Calculated properties

* Ag12 Se1 Te6 in #148: r2SCAN electrons per atom (filled shells, Ag 4d) 9.9, band centre from the Fermi level (filled shells, Ag 4d) -4.23 eV, electrons per atom (filled shells, Te 5s) 1.9, band centre from the Fermi level (filled shells, Te 5s) -11.30 eV, electrons per atom (filled shells, Te 5p) 4.6, band centre from the Fermi level (filled shells, Te 5p) -2.73 eV